Simulation summary

NbPt₄Se₈Te₂ in P3m1, no. 156, +1.6% biaxial strain in the (0001) plane; optB88-vdW; near-Fermi-level density of states (DOS, window half-width ≈ 0.4 eV): 0.355 states/eV per atom
SnCd₃SeTe₃ in Amm2, no. 38, +1.5% shear strain between [100] and [010]; r2SCAN-L; elastic strain energy: 0.251 meV/atom; shear stress τ: 0.157 GPa
ScCuSe2 in R-3m; SevenNet-0 (machine-learned potential); bulk modulus B_0: 53 GPa
In6N2P3As in Cm; PBEsol; average volume per atom: 22.0 Å³ per atom
Li₆UO₆ (lithium uranium oxide) in R3̄m, no. 166; PBEsol (remark: doubtful); hole effective mass m_h* harmonically averaged over directions: 2.498 mₑ
Fe₃Pd₃Mn₂ intermetallic in Pmmm, no. 47, +1.6% biaxial strain in the (001) plane; mBEEF (remark: not the ground state); net magnetic moment μ: 2.30 μB/atom
Pb₂SnCdTe₄ (lead tin cadmium telluride) in R3m, no. 160, R3m order with 10% unlike pairs; PBEsol; formation energy per atom: -0.32 eV/atom
CuCN2 in R-3m; RPA@r2SCAN; formation energy per atom: 0.49 eV/atom
GeSi₃ in P4̄m2, no. 115, on the lattice of SnSi3; r2SCAN+SOC; calculated direct band gap: 1.010 eV
Hf₃Pt₂NiSi₃ (hafnium platinum nickel silicide) in P3m1, no. 156; WC; electron effective mass: 1.00 mₑ
In6S7 in P21/m, +1.5% biaxial strain in the (001) plane, other dimensions held; r2SCAN; average nearest-neighbor distance: 2.612 Å; smallest first-neighbour distance of indium: 2.527 Å; distance from indium to the furthest atom in its first coordination sphere: 3.146 Å
NbRu5CuAl5 in I-4m2; PBEsol (remark: without LO-TO splitting); top zone-centre optical mode: 358 cm⁻¹
Sr2Pd3CuBi4 in P-4m2, -2.4% uniaxial strain along [100], other dimensions held; r2SCAN; average nearest-neighbor distance: 2.876 Å; smallest first-neighbour distance of palladium: 2.687 Å; distance from palladium to the furthest atom in its first coordination sphere: 2.787 Å
Co₂O₃ (cobalt oxide) in Ia3̄, no. 206, on the lattice of Mn2O3; r2SCAN; near-Fermi-level density of states (DOS, window half-width ≈ 0.4 eV): 0.366 states/eV per atom; spin polarization near the Fermi level: -15.19 %; max. atomic spin moment m_s: 1.928 Bohr magnetons
Cd3MgZn2Se5Te in Cm; r2SCAN; hole effective mass m_h* harmonically averaged over directions: 0.308 mₑ
C₁₄H₁₈Br₂N₂Pd in P1̄, no. 2; HSE06+D3(BJ); calculated bandgap: 3.70 eV
Hf3TiRh4Si4 in Pm; r2SCAN; near-Fermi-level density of states (DOS, window half-width ≈ 0.4 eV): 0.610 states/eV per atom
zinc-blende CdS in F-43m; r2SCAN+SOC; electron effective mass: 0.15 mₑ; vs measured: CdS (wurtzite, P63mc): electron mass 0.208 m_e
Ta₄V₂Ge₅ (tantalum vanadium germanide) in Ibam, no. 72; PBEsol; formation energy per atom: -0.40 eV/atom
Mg2PbF6 in P-31m; HSE06; elastic stiffness c33: 90.44 GPa; elastic stiffness c44: 38.07 GPa; VRH Poisson's ratio: 0.312; v_L (polycrystal): 4.868 km/s; speed of sound (shear waves, polycrystal): 2.543 km/s; Debye temperature from elastic wave velocities: 350.6 K
Zr₂Cu₃AgSn₄ intermetallic in C222, no. 21; PET-OMAD-S (machine-learned potential); lowest optical phonon frequency at Γ (imaginary shown as negative): -29.03 cm⁻¹
HgZn₄S₃Se₂ in Imm2, no. 44; Stillinger-Weber (force field); Hill-averaged shear modulus G_H: 27.49 GPa; Hill-averaged Young's modulus: 73.56 GPa; VRH Poisson's ratio: 0.338; v_L (polycrystal): 4.567 km/s; speed of sound (shear waves, polycrystal): 2.259 km/s; Debye temperature from elastic wave velocities: 269.1 K
Sn2Hg3Se2Te3 in C2/m; r2SCAN-L; near-Fermi-level density of states (DOS, window half-width ≈ 0.2 eV): 0.315 states/eV per atom
BaSc₂FeO₆ (barium scandium iron oxide) in R3̄, no. 148; r2SCAN (remark: doubtful); calculated bandgap: 0.65 eV
Pt2Cu3Au3 in Pm, Pm order with 43% unlike pairs; optB88-vdW; near-Fermi-level density of states (DOS, window half-width ≈ 0.2 eV): 0.420 states/eV per atom; ΔE relative to the P2/m ordered structure (67% unlike pairs): 56.94 meV/atom
TiCu5 in F-43m, +0.5% uniaxial strain along [110]; r2SCAN+D3(BJ); near-Fermi-level density of states (DOS, window half-width ≈ 0.2 eV): 0.665 states/eV per atom; elastic strain energy: 0.189 meV/atom; applied uniaxial stress (σ > 0 for tension): 0.995 GPa
SmCoSi in P4/nmm; r2SCAN (remark: doubtful: it includes the strain energy of another functional's geometry); formation energy per atom: -0.57 eV/atom
Ba3CaS4 in I4/mmm; GW (G0W0@r2SCAN); calculated bandgap: 3.75 eV
PdAgSn6 in R-3; MACE-MPA-0 (machine-learned potential); bulk modulus B_0: 47 GPa
Sc₄PdPtAl₂ intermetallic in Pmm2, no. 25; PBEsol+DMFT; calculated bandgap: 0.00 eV
Gd₃InO (gadolinium indium oxide) in Pm3̄m, no. 221; HSE06; net magnetic moment μ: 4.48 μB/atom
BaSr₂Co₃O₆ (barium strontium cobalt oxide) in C2, no. 5; HSE06; formation energy per atom: -2.12 eV/atom